Relaxed structures from a DFT study of P on O's site in ZnO (P63mc)

They can include metastable forms and reference structures, such as a clean host or a free molecule. Learned potentials proposed many of the starting structures, and made any amorphous part.

A periodic cell (O69PZn70, charge +4, net moment 1 μB), relaxed in HSE06:
140
Lattice="0 11.2078 -5.2115 8.0885 -8.4059 -5.2115 -8.0885 -8.4059 -5.2115" pbc="T T T"
O 0.01 -3.683 -13.659
Zn 0.038 -7.477 -13.266
Zn -3.144 -1.874 -13.078
Zn -1.579 -4.637 -13.029
Zn 1.62 -4.596 -13.045
Zn 3.222 -1.851 -13.026
Zn 0.032 -1.825 -13.022
P 2.144 -9.073 -11.519
O 1.339 -10.405 -11.366
O 0.995 -7.972 -11.371
O -0.015 -13.057 -11.085
O -1.705 -10.273 -11.091
O -3.225 -7.498 -11.054
O 1.639 -4.706 -11.068
O 3.2 -1.871 -11.063
O -3.2 -1.835 -11.058
O -1.566 0.928 -11.057
O 1.634 0.935 -11.054
O -1.585 -4.628 -11.04
O 0.014 -1.872 -11.05
Zn -4.86 -0.937 -10.981
O 4.877 0.92 -10.949
O -4.843 0.975 -10.885
Zn -6.55 1.998 -10.59
Zn -3.105 1.943 -10.499
Zn -0.003 -14.912 -10.42
Zn 1.628 -12.261 -10.439
Zn -1.634 -12.165 -10.447
Zn -3.233 -3.678 -10.436
Zn 0.049 -3.722 -10.396
Zn 3.241 -3.7 -10.4
Zn 4.802 -0.961 -10.396
Zn -1.574 -0.923 -10.409
Zn 1.617 -0.92 -10.403
Zn 0.044 1.876 -10.415
Zn 3.238 1.858 -10.397
Zn 6.449 1.911 -10.371
Zn -0.204 -9.507 -10.307
Zn 1.956 -6.419 -10.309
Zn -1.95 -6.325 -10.321
O -6.468 -3.886 -8.581
O 7.924 -0.908 -8.603
O -6.529 1.984 -8.584
O -1.578 -12.103 -8.474
O 1.631 -12.087 -8.503
O 0.046 -9.313 -8.46
O -4.808 -6.531 -8.492
O -1.58 -6.532 -8.465
O -3.226 -3.706 -8.451
Zn -6.762 -2.056 -8.547
Zn -4.87 1.105 -8.492
O -3.186 1.888 -8.494
O -4.844 4.693 -8.468
O -1.627 4.659 -8.473
O -3.201 -9.333 -8.412
O 1.656 -6.527 -8.422
O 4.865 -6.512 -8.384
O 0.015 -3.735 -8.426
O 3.22 -3.737 -8.429
O 6.46 -3.742 -8.449
O -1.634 -0.927 -8.432
O 1.612 -0.929 -8.433
O 4.784 -0.941 -8.427
O -0.004 1.847 -8.449
O 3.237 1.861 -8.422
O 6.493 1.877 -8.363
O 1.612 4.659 -8.379
O 4.886 4.681 -8.424
O 3.338 -9.296 -8.25
Zn 6.379 -1.881 -7.859
Zn 3.273 3.726 -7.86
Zn -1.586 -10.274 -7.793
Zn 1.68 -10.259 -7.798
Zn -4.836 -10.191 -7.817
Zn -3.224 -7.456 -7.82
Zn 0.037 -7.449 -7.799
Zn -4.832 -4.681 -7.843
Zn -1.585 -4.662 -7.791
Zn 4.835 -4.634 -7.769
Zn 0.031 -1.863 -7.81
Zn 3.195 -1.88 -7.769
O -5.37 -0.709 -7.785
Zn -1.605 0.939 -7.798
Zn 1.618 0.934 -7.818
Zn 4.846 0.919 -7.84
Zn -0.036 3.706 -7.849
Zn -3.241 3.767 -7.817
Zn -1.659 6.506 -7.847
Zn 1.548 6.503 -7.827
Zn 4.94 -10.323 -7.682
Zn 3.265 -7.405 -7.667
Zn 1.625 -4.642 -7.739
Zn -3.007 -1.987 -7.658
O -6.457 -7.364 -5.9
O -3.218 -7.429 -5.866
O -4.821 -4.629 -5.877
O -0.053 3.706 -5.878
O 3.312 3.716 -5.874
O -1.699 6.501 -5.879
O -0.033 9.392 -5.868
O 0.012 -7.467 -5.844
O 6.477 -7.456 -5.802
O 1.621 -4.671 -5.763
O 4.814 -4.652 -5.785
O -1.615 -4.648 -5.834
O -3.119 -1.852 -5.757
O 0.044 -1.878 -5.831
O 3.214 -1.897 -5.779
O -1.676 0.938 -5.829
O 1.592 0.93 -5.835
O -3.263 3.731 -5.847
O 3.233 -7.458 -5.732
O 1.577 6.513 -5.684
Zn 1.624 4.503 -5.375
Zn -0.152 7.526 -5.396
Zn 3.198 1.852 -5.251
Zn -4.827 -6.504 -5.226
Zn -1.595 -6.517 -5.224
Zn 1.605 -6.54 -5.154
Zn 4.866 -6.524 -5.185
Zn -3.224 -3.741 -5.158
Zn -0.004 -3.732 -5.182
Zn -1.475 -0.901 -5.161
Zn 1.629 -0.921 -5.188
Zn 4.793 -0.942 -5.183
Zn -0.029 1.859 -5.223
Zn -1.634 4.661 -5.214
Zn 3.216 -3.739 -5.106
Zn -3.209 1.938 -5.14
Zn -4.273 -0.596 -4.838
O -0.021 1.848 -3.259
O -3.25 -3.721 -3.21
O -0.021 -3.728 -3.187
O -1.623 -0.917 -3.21
O 1.636 -0.906 -3.193
O 3.223 -3.719 -3.033
Zn 1.631 1.001 -2.661
Zn 0 -1.84 -2.636
Zn -1.609 0.938 -2.559
Zn -0.034 3.694 -2.63

A periodic cell (O69PZn70, charge +3), relaxed in HSE06:
140
Lattice="0 11.2078 -5.2115 8.0885 -8.4059 -5.2115 -8.0885 -8.4059 -5.2115" pbc="T T T"
O 0.008 -3.702 -13.665
Zn 0.103 -7.495 -13.241
Zn -3.174 -1.878 -13.089
Zn -1.579 -4.656 -13.029
Zn 1.62 -4.595 -13.035
Zn 0.011 -1.837 -13.034
Zn 3.22 -1.84 -13.032
P 2.024 -9.242 -11.466
O 1.174 -10.552 -11.409
O 0.885 -8.114 -11.343
O -0.044 -13.125 -11.084
O -1.761 -10.313 -11.112
O -3.229 -7.494 -11.077
O 1.619 -4.697 -11.057
O -0.011 -1.871 -11.059
O 3.195 -1.859 -11.069
O -3.223 -1.838 -11.068
O 1.621 0.936 -11.06
O -4.831 0.976 -11.091
O -1.606 -4.632 -11.042
O -1.615 0.937 -11.039
O 4.898 0.92 -10.951
Zn -4.858 -0.898 -10.911
Zn -1.654 -12.197 -10.465
Zn -0.004 -14.977 -10.433
Zn 1.591 -12.306 -10.438
Zn 2.131 -6.471 -10.412
Zn -3.245 -3.676 -10.432
Zn 0.04 -3.732 -10.407
Zn 3.242 -3.708 -10.435
Zn 4.812 -0.967 -10.413
Zn -1.596 -0.92 -10.411
Zn 1.599 -0.923 -10.42
Zn -6.417 1.926 -10.441
Zn -3.216 1.886 -10.414
Zn 0.013 1.879 -10.445
Zn 3.242 1.854 -10.429
Zn 6.491 1.895 -10.378
Zn -0.299 -9.517 -10.285
Zn -1.955 -6.334 -10.316
O -6.47 -3.896 -8.603
Zn -6.754 -2.054 -8.582
O 7.92 -0.911 -8.637
O -1.596 -12.111 -8.484
O 1.617 -12.094 -8.502
O -3.197 -9.33 -8.471
O -4.812 -6.545 -8.483
O -1.596 -6.527 -8.459
O 1.669 -6.536 -8.514
O 4.857 -6.528 -8.474
O 3.218 -3.742 -8.458
O 6.475 -3.746 -8.463
O 1.589 -0.93 -8.45
O -6.397 1.933 -8.458
O -0.005 1.852 -8.475
O -4.842 4.707 -8.464
O -1.601 4.677 -8.503
O 0.017 -9.33 -8.445
O -3.252 -3.683 -8.445
O -0.008 -3.731 -8.437
O -1.671 -0.922 -8.434
O 4.786 -0.944 -8.445
O -3.22 1.896 -8.45
O 3.251 1.854 -8.449
O 6.542 1.858 -8.367
O 1.622 4.661 -8.4
O 4.894 4.669 -8.439
O 3.34 -9.296 -8.218
Zn -4.84 -10.211 -7.891
Zn 0.056 -7.438 -7.851
Zn 6.389 -1.885 -7.874
Zn 4.87 0.92 -7.865
Zn -0.027 3.707 -7.867
Zn 3.277 3.717 -7.874
Zn -1.642 6.522 -7.872
Zn -1.628 -10.282 -7.773
Zn 1.666 -10.258 -7.807
Zn -3.228 -7.485 -7.804
Zn -4.844 -4.69 -7.845
Zn 1.612 -4.664 -7.808
Zn 4.841 -4.661 -7.836
Zn -1.609 -4.645 -7.795
Zn -0.004 -1.86 -7.826
Zn 3.185 -1.885 -7.813
Zn 1.62 0.939 -7.845
Zn -1.609 0.954 -7.807
Zn -3.211 3.802 -7.832
Zn 1.575 6.512 -7.844
Zn 4.958 -10.314 -7.687
Zn 3.266 -7.384 -7.697
Zn -3.096 -1.934 -7.664
O -5.396 -0.791 -7.692
Zn -4.79 1.33 -7.518
O -3.224 -7.468 -5.851
O 0.017 -7.467 -5.886
O -6.446 -7.433 -5.862
O -4.836 -4.644 -5.875
O 0.015 -1.878 -5.853
O 1.588 0.943 -5.864
O -0.039 3.707 -5.899
O 3.317 3.702 -5.887
O -3.233 3.767 -5.861
O -1.683 6.511 -5.904
O 3.227 -7.458 -5.758
O 6.462 -7.48 -5.833
O -1.626 -4.652 -5.837
O 1.598 -4.683 -5.823
O 4.806 -4.682 -5.844
O 3.185 -1.903 -5.828
O -1.671 0.952 -5.834
O 0.039 9.411 -5.842
O -3.128 -1.845 -5.749
O 1.597 6.514 -5.697
Zn 1.634 4.5 -5.392
Zn -0.14 7.539 -5.416
Zn -1.599 -6.537 -5.258
Zn -3.338 1.881 -5.274
Zn -4.827 -6.524 -5.223
Zn 1.599 -6.538 -5.177
Zn 4.867 -6.537 -5.202
Zn 3.207 -3.757 -5.181
Zn -3.235 -3.741 -5.17
Zn -0.005 -3.729 -5.199
Zn -1.493 -0.884 -5.165
Zn 1.605 -0.916 -5.236
Zn 4.758 -0.946 -5.227
Zn 3.192 1.841 -5.244
Zn -0.039 1.862 -5.221
Zn -1.618 4.663 -5.227
Zn -4.374 -0.675 -4.841
O 1.635 -0.902 -3.26
O -0.003 1.837 -3.255
O -3.248 -3.714 -3.218
O 0 -3.714 -3.197
O -1.601 -0.925 -3.207
O 3.227 -3.742 -3.14
Zn 0.036 -1.82 -2.615
Zn -1.627 0.948 -2.602
Zn 1.632 0.963 -2.627
Zn -0.027 3.687 -2.631

A periodic cell (O69PZn70, charge +2, net moment 1 μB), relaxed in HSE06:
140
Lattice="0 11.2078 -5.2115 8.0885 -8.4059 -5.2115 -8.0885 -8.4059 -5.2115" pbc="T T T"
O 0.005 -3.708 -13.659
Zn 0.094 -7.498 -13.225
Zn -3.179 -1.883 -13.077
Zn -1.584 -4.663 -13.021
Zn 1.615 -4.604 -13.028
Zn 0.007 -1.844 -13.026
Zn 3.218 -1.848 -13.029
P 2.024 -9.251 -11.455
O 1.171 -10.556 -11.396
O 0.885 -8.119 -11.333
O -0.049 -13.132 -11.076
O -1.767 -10.323 -11.105
O -3.233 -7.504 -11.072
O -0.011 -1.877 -11.052
O 3.194 -1.866 -11.066
O -3.225 -1.846 -11.057
O 1.619 0.931 -11.058
O -4.835 0.97 -11.08
O 1.619 -4.703 -11.05
O -1.606 -4.641 -11.035
O -1.617 0.932 -11.03
O 4.893 0.915 -10.952
Zn -4.86 -0.905 -10.886
Zn -1.659 -12.203 -10.454
Zn -0.009 -14.985 -10.426
Zn 1.585 -12.311 -10.432
Zn 2.124 -6.482 -10.41
Zn -3.246 -3.689 -10.425
Zn 0.036 -3.74 -10.402
Zn 3.241 -3.714 -10.431
Zn 4.809 -0.971 -10.409
Zn -1.599 -0.928 -10.406
Zn 1.598 -0.928 -10.416
Zn 3.24 1.849 -10.424
Zn -6.425 1.918 -10.432
Zn -3.219 1.88 -10.408
Zn 0.012 1.873 -10.442
Zn 6.486 1.89 -10.372
Zn -0.313 -9.505 -10.282
Zn -1.93 -6.36 -10.323
O -6.474 -3.901 -8.592
Zn -6.75 -2.054 -8.588
O 7.917 -0.916 -8.627
O -1.599 -12.118 -8.475
O 1.615 -12.102 -8.495
O -3.201 -9.338 -8.461
O -4.816 -6.552 -8.474
O -1.596 -6.534 -8.453
O 1.668 -6.544 -8.511
O 4.855 -6.531 -8.467
O 6.472 -3.752 -8.458
O 3.217 -3.749 -8.455
O -0.006 1.846 -8.472
O -4.844 4.698 -8.456
O -1.605 4.668 -8.497
O 0.016 -9.338 -8.438
O -3.256 -3.689 -8.438
O -0.009 -3.739 -8.432
O 4.783 -0.951 -8.443
O -1.671 -0.928 -8.428
O 1.587 -0.937 -8.447
O 3.246 1.847 -8.446
O -6.402 1.924 -8.449
O -3.222 1.886 -8.442
O 6.534 1.853 -8.364
O 1.619 4.656 -8.394
O 4.889 4.664 -8.433
O 3.337 -9.301 -8.219
Zn -4.844 -10.22 -7.879
Zn 6.387 -1.89 -7.866
Zn 4.865 0.913 -7.857
Zn -0.027 3.701 -7.861
Zn 3.274 3.71 -7.866
Zn -1.643 6.516 -7.867
Zn -1.63 -10.288 -7.767
Zn 1.665 -10.264 -7.806
Zn -3.229 -7.491 -7.8
Zn 0.054 -7.445 -7.846
Zn -4.847 -4.697 -7.837
Zn -1.614 -4.654 -7.793
Zn 1.61 -4.671 -7.805
Zn 4.84 -4.665 -7.828
Zn -0.006 -1.867 -7.822
Zn 3.183 -1.892 -7.807
Zn -1.608 0.946 -7.803
Zn 1.618 0.932 -7.838
Zn -3.214 3.793 -7.826
Zn 1.574 6.507 -7.828
Zn 4.953 -10.319 -7.688
Zn 3.265 -7.39 -7.691
Zn -3.104 -1.938 -7.663
O -5.399 -0.8 -7.684
Zn -4.794 1.322 -7.511
O 0.015 -7.471 -5.88
O -6.45 -7.44 -5.854
O -4.839 -4.65 -5.866
O 1.586 0.937 -5.859
O -0.044 3.7 -5.893
O 3.311 3.694 -5.881
O -3.234 3.756 -5.854
O -1.688 6.503 -5.899
O -3.227 -7.473 -5.844
O 3.223 -7.463 -5.754
O 6.456 -7.484 -5.83
O -1.629 -4.657 -5.833
O 1.595 -4.69 -5.822
O 4.801 -4.688 -5.839
O 0.015 -1.885 -5.849
O 3.181 -1.911 -5.825
O -1.672 0.947 -5.83
O 0.032 9.405 -5.839
O -3.13 -1.849 -5.747
O 1.591 6.508 -5.683
Zn 1.63 4.491 -5.382
Zn -0.147 7.534 -5.406
Zn -1.602 -6.541 -5.254
Zn -3.342 1.87 -5.267
Zn -4.83 -6.53 -5.218
Zn 1.597 -6.542 -5.169
Zn 4.863 -6.542 -5.194
Zn 3.203 -3.763 -5.171
Zn -3.238 -3.742 -5.168
Zn -0.006 -3.736 -5.194
Zn 4.752 -0.954 -5.217
Zn -1.494 -0.891 -5.163
Zn 1.604 -0.922 -5.228
Zn 3.195 1.833 -5.235
Zn -0.039 1.855 -5.214
Zn -1.62 4.657 -5.22
Zn -4.362 -0.651 -4.842
O 1.631 -0.91 -3.254
O -3.251 -3.722 -3.215
O -0.003 -3.723 -3.193
O -1.604 -0.93 -3.206
O -0.006 1.832 -3.249
O 3.223 -3.748 -3.136
Zn 0.032 -1.828 -2.61
Zn -1.629 0.942 -2.597
Zn 1.629 0.955 -2.619
Zn -0.03 3.682 -2.622

A periodic cell (O69PZn70, charge +3), relaxed in HSE06:
140
Lattice="0 11.2078 -5.2115 8.0885 -8.4059 -5.2115 -8.0885 -8.4059 -5.2115" pbc="T T T"
O -0.027 -9.343 -13.69
O 0.01 -3.753 -13.635
Zn -3.205 -1.883 -13.077
Zn 3.251 -1.799 -13.053
Zn -0.061 -7.525 -12.974
Zn 1.517 -4.808 -12.961
Zn -1.653 -4.725 -12.991
Zn 0.022 -1.861 -12.978
O 0.212 -13.144 -11.105
O -1.601 -10.269 -11.063
O 1.58 -10.055 -11.097
O 1.637 -4.671 -11.051
O -3.171 -1.877 -11.112
O 3.248 -1.903 -11.115
O -4.779 0.776 -11.101
O -1.563 0.904 -11.067
O 4.879 0.93 -11.056
O -3.235 -7.479 -11.026
O -0.043 -7.412 -11.008
O 3.247 -7.433 -11.017
O -1.587 -4.687 -11.043
O 0.048 -1.89 -11.036
O 1.637 0.918 -11.012
Zn -3.186 -3.718 -10.485
Zn -1.641 -12.092 -10.448
Zn -0.051 -9.25 -10.389
Zn -1.646 -6.522 -10.359
Zn 1.611 -6.548 -10.398
Zn 0.018 -3.75 -10.401
Zn 3.241 -3.743 -10.407
Zn -4.82 -1.062 -10.44
Zn -1.573 -0.972 -10.424
Zn 1.653 -0.948 -10.393
Zn 4.854 -0.937 -10.436
Zn -3.198 1.615 -10.382
Zn 0.026 1.849 -10.381
Zn 3.261 1.843 -10.389
Zn 6.51 1.824 -10.416
Zn -0.407 -14.781 -10.258
Zn 1.606 -11.771 -10.325
Zn -6.299 1.72 -10.293
O -4.863 4.43 -8.734
O -1.563 -12.165 -8.499
O -6.512 -3.685 -8.529
O -3.14 -3.678 -8.517
O 6.444 -3.73 -8.457
O -4.828 -0.965 -8.467
O -1.58 -0.937 -8.461
O 4.843 -0.937 -8.463
O 4.877 4.648 -8.473
O 1.61 4.663 -8.46
O 1.624 -12.14 -8.438
O 0.007 -9.35 -8.424
O 3.245 -9.372 -8.443
O -3.229 -9.324 -8.415
O -1.68 -6.558 -8.363
O 1.591 -6.565 -8.423
O 4.844 -6.558 -8.429
O -4.882 -6.439 -8.407
O 0.019 -3.758 -8.438
O 3.237 -3.756 -8.445
O 1.641 -0.937 -8.417
O -3.228 1.804 -8.442
O 0.016 1.857 -8.403
O 3.235 1.862 -8.404
O 6.463 1.851 -8.448
O -1.652 4.661 -8.448
O -6.496 1.758 -8.328
Zn -4.802 -4.458 -8.022
Zn -3.31 -7.466 -7.855
Zn -6.484 -1.826 -7.854
Zn 1.629 6.54 -7.863
Zn -4.823 -10.341 -7.845
Zn -1.602 -10.291 -7.827
Zn 4.873 -10.282 -7.822
Zn 1.626 -10.235 -7.754
Zn -0.026 -7.483 -7.791
Zn 3.217 -7.498 -7.825
Zn -1.598 -4.664 -7.818
Zn 1.625 -4.696 -7.812
Zn 4.846 -4.692 -7.831
Zn 0.017 -1.89 -7.832
Zn 3.255 -1.891 -7.823
Zn 6.459 -1.857 -7.843
Zn -3.194 -1.838 -7.807
Zn -4.837 0.865 -7.757
Zn -1.586 0.895 -7.796
Zn 1.63 0.921 -7.775
Zn 4.852 0.916 -7.811
Zn -3.15 3.629 -7.782
Zn 0.001 3.741 -7.842
Zn 3.233 3.747 -7.843
Zn -1.608 6.546 -7.827
Zn -6.078 -5.72 -6.039
O -4.939 -4.217 -6.037
O 6.438 -7.501 -5.855
O 0.001 -1.894 -5.853
O -3.237 3.745 -5.857
O -0.031 3.755 -5.862
O -1.604 6.572 -5.859
O 1.61 6.55 -5.888
O -0.094 -7.492 -5.809
O 3.183 -7.509 -5.844
O -1.657 -4.683 -5.841
O 1.611 -4.696 -5.838
O 4.916 -4.71 -5.849
O 3.279 -1.91 -5.845
O -3.203 -1.81 -5.84
O -1.626 0.933 -5.826
O 3.247 3.772 -5.85
O 0.12 9.421 -5.812
O -3.553 -7.519 -5.674
O 1.625 0.924 -5.727
Zn 3.25 -3.788 -5.25
Zn 1.64 -1.029 -5.284
Zn -0.048 1.905 -5.283
Zn 3.274 1.921 -5.282
Zn 1.591 4.695 -5.297
Zn 1.569 -6.564 -5.226
Zn 4.765 -6.578 -5.232
Zn -1.639 -6.495 -5.177
Zn -0.006 -3.754 -5.219
Zn -3.233 -3.684 -5.249
Zn -4.811 -0.887 -5.206
Zn -1.581 -0.933 -5.194
Zn 4.856 -0.941 -5.203
Zn -3.229 1.88 -5.188
Zn -1.632 4.715 -5.232
Zn 0.02 7.503 -5.238
P -5.036 -7.419 -5.013
O -3.239 -3.762 -3.275
O 3.266 -3.776 -3.284
O 1.659 -0.972 -3.26
O 0.001 -3.731 -3.242
O -1.583 -0.953 -3.214
Zn 1.606 0.906 -3.176
O -0.019 1.884 -3.239
Zn -0.019 3.782 -2.727
Zn 0.032 -1.878 -2.583
Zn -1.634 0.91 -2.629

A periodic cell (O69PZn70, charge +1), relaxed in HSE06:
140
Lattice="0 11.2078 -5.2115 8.0885 -8.4059 -5.2115 -8.0885 -8.4059 -5.2115" pbc="T T T"
O -0.048 -9.392 -13.685
O -0.156 -3.719 -13.458
Zn 3.163 -1.913 -13.103
Zn -0.099 -7.579 -12.973
Zn -1.752 -4.705 -12.994
Zn -3.257 -1.855 -13.05
Zn -0.032 -1.839 -12.973
Zn 1.315 -4.85 -12.845
O -0.041 -13.03 -11.071
O -1.623 -10.279 -11.097
O 1.618 -10.282 -11.054
O 3.216 -1.912 -11.128
O -3.224 -1.847 -11.078
O -4.828 0.88 -11.052
O 1.645 0.914 -11.054
O -3.229 -7.482 -11.038
O -0.006 -7.527 -11.007
O 3.257 -7.49 -11.005
O -1.639 -4.683 -11.026
O -0.002 -1.845 -11.003
O -1.61 0.946 -11.045
O 4.884 0.935 -11.038
O 1.564 -4.707 -10.943
Zn 1.637 -12.185 -10.483
Zn -1.582 -6.539 -10.455
Zn -3.223 -3.695 -10.475
Zn 4.824 -0.949 -10.464
Zn -3.254 1.909 -10.479
Zn -1.643 -12.121 -10.422
Zn -0.006 -9.395 -10.404
Zn 1.618 -6.605 -10.389
Zn 3.199 -3.755 -10.425
Zn -0.048 -3.71 -10.389
Zn -4.847 -0.968 -10.416
Zn -1.63 -0.908 -10.411
Zn 1.632 -0.941 -10.411
Zn 0.023 1.848 -10.427
Zn 3.25 1.856 -10.411
Zn 6.506 1.88 -10.4
Zn -0.026 -14.839 -10.256
Zn -6.399 1.782 -10.246
O -5.189 4.483 -8.595
O 1.584 -12.175 -8.494
O -1.635 -12.143 -8.451
O -3.233 -9.415 -8.511
O -1.503 -6.504 -8.489
O 6.431 -3.771 -8.503
O -6.551 -3.702 -8.518
O -3.151 -3.669 -8.509
O 3.234 -3.749 -8.458
O 4.823 -0.952 -8.479
O -3.281 1.859 -8.492
O -1.713 4.667 -8.48
O 0.005 -9.366 -8.429
O 3.247 -9.374 -8.432
O 1.668 -6.558 -8.418
O 4.891 -6.552 -8.439
O -4.739 -6.469 -8.367
O 0.018 -3.707 -8.418
O -4.854 -0.972 -8.438
O -1.609 -0.897 -8.439
O 1.621 -0.911 -8.429
O 6.434 1.843 -8.42
O -0.004 1.873 -8.437
O 3.211 1.87 -8.416
O 1.568 4.685 -8.446
O 4.779 4.677 -8.441
O -6.534 1.713 -8.238
Zn -3.019 -7.582 -8.026
Zn -4.851 -4.419 -8.032
Zn 6.43 -1.915 -7.862
Zn -3.333 3.707 -7.907
Zn -0.061 3.75 -7.864
Zn -4.849 -10.293 -7.797
Zn -1.606 -10.299 -7.799
Zn 1.629 -10.308 -7.824
Zn 4.863 -10.296 -7.805
Zn 0.064 -7.498 -7.805
Zn 3.277 -7.503 -7.813
Zn -1.592 -4.655 -7.827
Zn 1.617 -4.685 -7.827
Zn 4.836 -4.689 -7.813
Zn 3.218 -1.89 -7.841
Zn -6.504 -1.845 -7.812
Zn -3.204 -1.83 -7.795
Zn -0.006 -1.843 -7.815
Zn -4.838 0.881 -7.763
Zn 1.599 0.943 -7.782
Zn 4.819 0.9 -7.831
Zn -1.643 0.966 -7.837
Zn 3.173 3.746 -7.821
Zn -1.639 6.537 -7.842
Zn 1.596 6.557 -7.839
Zn -4.419 -6.283 -6.19
O -2.945 -7.509 -6.046
O -4.74 -4.393 -6.049
O 3.225 -1.881 -5.866
O -1.62 0.974 -5.853
O -3.301 3.739 -5.934
O -0.052 3.757 -5.887
O -1.635 6.544 -5.87
O 1.604 6.564 -5.866
O 0.094 -7.493 -5.832
O 3.282 -7.491 -5.832
O 6.537 -7.438 -5.786
O -1.592 -4.652 -5.847
O 1.618 -4.669 -5.843
O 4.847 -4.676 -5.841
O -3.184 -1.789 -5.825
O 0.001 -1.839 -5.83
O 3.212 3.771 -5.82
O 0.062 9.372 -5.796
O 1.638 0.964 -5.749
Zn 4.851 -0.974 -5.274
Zn -0.034 1.918 -5.25
Zn 3.295 1.917 -5.263
Zn -1.685 4.672 -5.267
Zn 1.547 4.705 -5.282
Zn -1.485 -6.517 -5.233
Zn 1.681 -6.533 -5.217
Zn 4.874 -6.537 -5.205
Zn 0.022 -3.71 -5.218
Zn 3.234 -3.745 -5.224
Zn -3.153 -3.639 -5.21
Zn -4.853 -0.96 -5.199
Zn 1.631 -0.96 -5.241
Zn -1.587 -0.872 -5.176
Zn -3.24 1.889 -5.205
Zn -0.02 7.475 -5.232
P -5.941 -7.171 -4.901
O 3.211 -3.731 -3.254
O -3.291 -3.779 -3.245
O -0.028 -3.707 -3.234
O -1.601 -0.927 -3.193
O 1.64 -0.909 -3.224
O 0.025 1.877 -3.235
Zn 1.68 0.978 -3.018
Zn 0.018 -1.852 -2.562
Zn -1.591 0.939 -2.553
Zn -0.039 3.755 -2.606

A periodic cell (O69PZn70, charge +2, net moment 1 μB), relaxed in HSE06:
140
Lattice="0 11.2078 -5.2115 8.0885 -8.4059 -5.2115 -8.0885 -8.4059 -5.2115" pbc="T T T"
O -0.006 -9.349 -13.671
O -0.005 -3.6 -13.379
Zn -0.011 -7.5 -13.009
Zn -1.61 -4.68 -13.007
Zn 1.605 -4.71 -12.985
Zn -3.224 -1.86 -12.999
Zn 3.209 -1.846 -12.989
Zn -0.038 -1.684 -12.812
O -1.638 -10.193 -11.059
O 1.64 -10.145 -11.078
O -3.225 -7.449 -11.066
O -0.001 -7.442 -11.051
O -4.841 0.883 -11.078
O 4.861 0.929 -11.075
O -0.003 -12.782 -11.047
O 3.243 -7.435 -11.042
O -1.619 -4.673 -11.04
O 1.622 -4.673 -11.028
O -3.211 -1.885 -11.041
O 3.218 -1.867 -11.034
O 1.628 0.939 -11.046
O -1.632 0.951 -11.037
O -0.002 -1.814 -10.898
Zn -1.675 -12.012 -10.384
Zn 1.694 -11.94 -10.429
Zn -0.011 -9.301 -10.421
Zn -1.615 -6.529 -10.409
Zn 1.615 -6.534 -10.405
Zn -3.224 -3.746 -10.408
Zn -0.001 -3.733 -10.429
Zn 3.231 -3.737 -10.411
Zn -4.841 -0.995 -10.433
Zn 4.854 -0.955 -10.44
Zn -1.656 -0.897 -10.361
Zn 1.647 -0.903 -10.353
Zn -6.493 1.552 -10.386
Zn 6.516 1.66 -10.413
Zn 0.002 1.849 -10.406
Zn 3.25 1.849 -10.414
Zn -3.259 1.854 -10.412
Zn 0.369 -14.236 -9.92
O 1.592 -12.145 -8.454
O -4.872 -6.549 -8.454
O -4.854 -0.926 -8.464
O 4.868 -0.919 -8.47
O -6.477 1.848 -8.453
O 6.492 1.885 -8.478
O -1.648 4.638 -8.478
O 1.636 4.64 -8.477
O -1.63 -12.106 -8.415
O -3.259 -9.334 -8.446
O -0.001 -9.346 -8.445
O 3.246 -9.349 -8.441
O -1.628 -6.553 -8.433
O 1.629 -6.554 -8.431
O 4.883 -6.557 -8.406
O 0 -3.76 -8.449
O -6.471 -3.727 -8.446
O -3.246 -3.748 -8.434
O 3.25 -3.749 -8.439
O 6.475 -3.733 -8.445
O -1.638 -0.928 -8.402
O 1.634 -0.931 -8.392
O -3.251 1.869 -8.445
O 0.001 1.858 -8.428
O 3.249 1.865 -8.443
O -4.886 4.668 -8.43
O 4.877 4.663 -8.45
Zn -4.855 -10.31 -7.854
Zn -0.008 -1.887 -7.863
Zn -0.004 3.745 -7.856
Zn 1.621 -10.25 -7.807
Zn 4.861 -10.297 -7.846
Zn -1.635 -10.225 -7.8
Zn -3.247 -7.474 -7.835
Zn 0.001 -7.477 -7.828
Zn 3.242 -7.484 -7.829
Zn -4.869 -4.672 -7.842
Zn -1.619 -4.677 -7.829
Zn 1.622 -4.675 -7.833
Zn 4.869 -4.668 -7.83
Zn -6.469 -1.853 -7.839
Zn -3.255 -1.878 -7.821
Zn 3.269 -1.876 -7.842
Zn 6.465 -1.866 -7.818
Zn -4.844 0.921 -7.797
Zn -1.63 0.941 -7.812
Zn 1.628 0.942 -7.807
Zn 4.869 0.935 -7.826
Zn -3.237 3.715 -7.789
Zn 3.233 3.722 -7.807
Zn -1.633 6.504 -7.845
Zn 1.621 6.505 -7.842
O 7.114 -7.753 -6.027
P -7.438 -7.631 -5.962
O 1.638 -4.699 -5.853
O -0.014 -1.922 -5.884
O 3.268 -1.882 -5.869
O -0.002 3.759 -5.881
O -1.66 6.481 -5.872
O 1.644 6.487 -5.864
O -0.016 9.118 -5.892
O -3.286 -7.48 -5.847
O 0 -7.5 -5.849
O 3.273 -7.488 -5.845
O -1.641 -4.703 -5.849
O 4.885 -4.654 -5.841
O -4.876 -4.628 -5.847
O -3.249 -1.861 -5.846
O -1.629 0.928 -5.826
O 1.626 0.923 -5.813
O -3.249 3.727 -5.829
O 3.249 3.736 -5.843
Zn -1.601 -0.963 -5.27
Zn 1.61 -0.998 -5.335
Zn -0.009 1.899 -5.317
Zn 3.258 1.877 -5.25
Zn -1.599 -6.567 -5.236
Zn 1.601 -6.562 -5.236
Zn 0 -3.782 -5.247
Zn -3.201 -3.7 -5.222
Zn 3.216 -3.719 -5.226
Zn -4.82 -0.878 -5.203
Zn 4.831 -0.894 -5.213
Zn -3.235 1.876 -5.199
Zn -1.627 4.639 -5.208
Zn 1.624 4.638 -5.213
Zn -0.015 7.292 -5.215
Zn 4.634 -6.385 -5.118
Zn -4.598 -6.345 -5.089
O 1.617 -1.039 -3.353
O -0.006 -3.81 -3.275
O 3.248 -3.776 -3.253
O -1.6 -0.99 -3.28
O -0.005 1.922 -3.323
O -3.261 -3.765 -3.248
Zn 1.604 0.852 -2.966
Zn -1.583 0.887 -2.803
Zn 0.01 -1.951 -2.659
Zn 0.003 3.759 -2.593
